Simulation summary

At the r²SCAN level, Rb3Pm2ErO6 in C2/m shows a shortest Er–O distance of 2.30 Å, a shortest Pm–O distance of 2.39 Å and a shortest Rb–O distance of 2.90 Å. At the r2SCAN+U+rVV10 level, triclinic potassium cadmium iron chloride (K<sub>2</sub>CdFeCl<sub>6</sub>) in P-1 shows an EFG V<sub>zz</sub> (K) of -1.20 ×10²¹ V/m², a η<sub>Q</sub>(K) of 0.17, a magnitude of C<sub>Q</sub>(K) of 1.75 MHz, a maximum potassium nuclear quadrupole resonance (NQR) frequency of 0.877 MHz, an EFG V<sub>zz</sub> (Cd) of -2.62 ×10²¹ V/m² and a η<sub>Q</sub>(Cd) of 0.20. According to r2SCAN+U, cubic barium bismuth iron oxide (Ba<sub>4</sub>Bi<sub>3</sub>FeO<sub>12</sub>) in Im-3m has a magnitude of m<sub>s</sub>(Fe) with SOC of 3.92 μB and a total spin magnetic moment with spin-orbit coupling of 4.47 μB per formula unit. According to r2SCAN+rVV10, rhombohedral GeAs<sub>2</sub>Te<sub>4</sub> in R-3m has an average QTAIM atomic volume of Ge of 19.5 Å^3, an average QTAIM atomic volume of As of 20.9 Å^3 and an average QTAIM atomic volume of Te of 32.8 Å^3. According to r²SCAN, monoclinic ytterbium zinc germanide (Yb<sub>2</sub>Zn<sub>3</sub>Ge<sub>3</sub>) in C2/m has a 4s orbital population per Ge atom (occupied states) of 1.4, an occupied Ge 4s band centre relative to E<sub>F</sub> of -8.83 eV, a 4p orbital population per Ge atom (occupied states) of 3.5 and an occupied Ge 4p band centre relative to E<sub>F</sub> of -2.80 eV. According to r2SCAN+U, monoclinic bismuth iron gallium oxide (Bi<sub>2</sub>FeGaO<sub>6</sub>) in P2<sub>1</sub>/c has an average Bader charge of Bi of 1.97 e, an average Bader charge of Fe of 1.91 e, an average Bader charge of Ga of 1.99 e and an average Bader charge of O of -1.31 e. According to r2SCAN+rVV10, monoclinic PtSbTe<sub>4</sub> in P2/m has an optical absorption per unit volume of a small spherical particle in water between 400 and 700 nm of 13 μm²/μm³ and an optical absorption per unit volume of a small spherical particle in water between 700 and 1350 nm of 3.6 μm²/μm³. According to r2SCAN+rVV10, orthorhombic Ba<sub>2</sub>BiSbS<sub>5</sub> in Cmc2<sub>1</sub> has a cell volume per atom of 27.9 Å3/atom. According to HSE, hexagonal CsAgBrF in P6<sub>3</sub>mc has a calculated lowest direct bandgap of 3.38 eV and a calculated E<sub>g</sub>^SOC of 3.35 eV. According to r²SCAN, orthorhombic zinc tin oxide (Zn<sub>2</sub>SnO<sub>4</sub>) in Cmmm has an EFG V<sub>zz</sub> (Zn) of 5.77 ×10²¹ V/m², a η<sub>Q</sub>(Zn) of 0.70, a magnitude of C<sub>Q</sub>(Zn) of 17.0 MHz, a maximum zinc nuclear quadrupole resonance (NQR) frequency of 4.73 MHz, an EFG V<sub>zz</sub> (Sn) of -16.1 ×10²¹ V/m² and a η<sub>Q</sub>(Sn) of 0.35. At the r²SCAN level, monoclinic Hf-Pt-Zn compound Hf<sub>3</sub>Pt<sub>4</sub>Zn<sub>2</sub> in C2/m shows a resistivity–mean free path product along the worst axis of 23.3 ×10⁻¹⁶ Ω m². According to r²SCAN, hexagonal calcium tantalum sulfide (CaTa<sub>3</sub>S<sub>6</sub>) in P6<sub>3</sub>/mcm has a modulus of rigidity of 46.6 GPa, an elastic modulus (E) of 115 GPa, a negative ratio of transverse to axial strain of 0.24, a calculated density of 6.20 g/cm^3, an incompressibility K of 69.0 GPa and a universal elastic anisotropy index of 0.95. According to r2SCAN+rVV10, tetragonal potassium silver tin bromide (K<sub>2</sub>AgSnBr<sub>6</sub>) in I4/m has a real permittivity ε′ at 633 nm of 2.0 and an ε<sub>2</sub> at 633 nm of 3.0. At the r²SCAN level, hexagonal Pd-Au-Sn compound Pd<sub>5</sub>AuSn<sub>3</sub> in P6<sub>3</sub>/mcm shows an unscreened free-electron (Drude) plasma energy of 4.48 eV, an unscreened plasma energy (minimum over polarisation directions) of 4.35 eV, a lowest plasmon energy of 11.79 eV, a localized surface plasmon resonance quality factor −ε<sub>1</sub>/ε<sub>2</sub> at 633 nm of 0.37, a fraction of incident sunlight absorbed by an opaque specimen of 39 % and a luminous transmittance of a 10 nm thick film of 33 %. At the r²SCAN level, orthorhombic lithium strontium tantalum oxide (Li<sub>6</sub>Sr<sub>3</sub>Ta<sub>2</sub>O<sub>11</sub>) in Pmma shows a formation energy from the elements of -2.81 eV per atom. According to r2SCAN+rVV10, triclinic C<sub>6</sub>H<sub>7</sub>BrClN in P-1 has a magnitude of C<sub>Q</sub>(Br) of 43.4 MHz, a maximum bromine nuclear quadrupole resonance (NQR) frequency of 24.4 MHz, an EFG V<sub>zz</sub> (Cl) of 35.4 ×10²¹ V/m², a η<sub>Q</sub>(Cl) of 0.15, a magnitude of C<sub>Q</sub>(Cl) of 69.9 MHz and a maximum chlorine nuclear quadrupole resonance (NQR) frequency of 35.1 MHz. According to r²SCAN, tetragonal Ba<sub>3</sub>Y<sub>2</sub>O<sub>5</sub>Cl<sub>2</sub> in I4/mmm has a 3p orbital population per Cl atom (occupied states) of 5.7 and a barycentre of the filled part of the Cl 3p band referenced to the valence band edge E<sub>v</sub> of -2.69 eV. At the HSE level, orthorhombic Ag(AsF<sub>6</sub>)F in Imma shows a calculated lowest direct bandgap of 3.03 eV. At the r²SCAN level, HoCu2Si2 in I4/mmm (remark: metallic, and in good metals electrons carry most of the heat) shows a K/G of 1.59, a longitudinal elastic wave velocity (v<sub>l</sub>) of 5.59 km/s, a transverse elastic wave velocity v<sub>t</sub> of 3.27 km/s, an average acoustic velocity of 3.63 km/s, a Debye characteristic temperature of 434 K and a theoretical minimum κ<sub>L</sub> of 1.1 W/mK. At the r2SCAN+U shifted to the HSE06 gap level, orthorhombic iron oxide (Fe<sub>4</sub>O<sub>5</sub>) in Cmcm shows a refractive index extrapolated to infinite wavelength of 2.53, an ε<sub>∞</sub> of 6.38, a refractive index at a wavelength of 589 nm of 2.32, a long-wavelength Δn of 0.138, an optical birefringence at 589 nm of 0.633 and a threshold energy for direct absorption of 1 per micrometer of 1.45 eV. At the r2SCAN+rVV10 level, C15H12N4OS in P-1 shows a 2p orbital population per N atom (occupied states) of 3.6, a barycentre of the filled part of the N 2p band referenced to the valence band edge E<sub>v</sub> of -5.43 eV, a 3p orbital population per S atom (occupied states) of 3.9 and a barycentre of the filled part of the S 3p band referenced to the valence band edge E<sub>v</sub> of -4.41 eV. According to r2SCAN+rVV10, orthorhombic C<sub>18</sub>H<sub>4</sub>F<sub>10</sub>O<sub>6</sub> in Aea2 has a shortest C–H distance of 1.08 Å, a nearest-neighbour C–C distance of 1.20 Å, a shortest C–O distance of 1.20 Å and a shortest C–F distance of 1.33 Å. At the r²SCAN level, tetragonal Mg-Hf compound MgHf<sub>2</sub> in I4/mmm shows an average Bader charge of Mg of 1.22 e. According to r2SCAN shifted to the HSE06 gap + SOC, KBiIF3 in C2/m has a RI at 589 nm (close to the ab-plane normal) of 2.00, a refractive index at 589 nm for light polarized at 3° to a of 2.09 and a refractive index n<sub>b</sub> at 589 nm of 2.18. At the r²SCAN level, Pd7GaP2Te2 in I4/mmm shows an unscreened free-electron (Drude) plasma energy of 4.85 eV, an unscreened plasma energy (minimum over polarisation directions) of 1.64 eV, a lowest plasmon energy of 16.37 eV, a localized surface plasmon resonance quality factor −ε<sub>1</sub>/ε<sub>2</sub> at 633 nm of 0.48, a fraction of incident sunlight absorbed by an opaque specimen of 33 % and a luminous transmittance of a 10 nm thick film of 20 %. At the r2SCAN+rVV10 shifted to the HSE06 gap level, monoclinic strontium gold scandium telluride (SrAuScTe<sub>3</sub>) in P2<sub>1</sub>/m shows a refractive index n<sub>b</sub> at 589 nm of 3.77, a refractive index at 589 nm at 22° to the c axis of 3.88 and a refractive index at 589 nm for light polarized at 36° to a of 4.04. According to r2SCAN+rVV10 shifted to the HSE06 gap, CsLaMgI6 in P312 has a refractive index extrapolated to infinite wavelength of 1.87, an ε<sub>∞</sub> of 3.50, a refractive index at a wavelength of 589 nm of 1.93, a long-wavelength Δn of 0.034, an optical birefringence at 589 nm of 0.043 and an Abbe coefficient of 19. At the r2SCAN+rVV10 level, PaI4Cl in I4/m shows a shortest Pa–Cl distance of 2.70 Å and a shortest Pa–I distance of 2.89 Å. At the r²SCAN level, tetragonal Fe-Ir compound Fe<sub>3</sub>Ir in P4/mmm shows a C11 of 315 GPa, a C12 of 167 GPa, a C13 of 172 GPa, a C33 of 307 GPa, a C44 of 119 GPa and a C66 of 133 GPa. According to r²SCAN, PtAg2Zn3 in Cmmm has an unscreened free-electron (Drude) plasma energy of 7.58 eV, an unscreened plasma energy (minimum over polarisation directions) of 7.23 eV, a lowest plasmon energy of 11.45 eV, a localized surface plasmon resonance quality factor −ε<sub>1</sub>/ε<sub>2</sub> at 633 nm of 3.6, a fraction of incident sunlight absorbed by an opaque specimen of 19 % and a luminous transmittance of a 10 nm thick film of 54 %. At the r²SCAN level, Y2MgAu4In in P4/mmm shows a CIELAB lightness L* of 85, a CIELAB a* of 0.00, a yellowness (b*) of 19 and a CIE 1976 a,b chroma of 19. At the HSE level, orthorhombic Cu<sub>2</sub>CdGeTe<sub>2</sub>S<sub>2</sub> in Fmm2 shows a calculated lowest direct bandgap of 0.77 eV, a calculated E<sub>g</sub>^SOC of 0.69 eV and a calculated SOC-corrected minimum direct gap of 0.69 eV.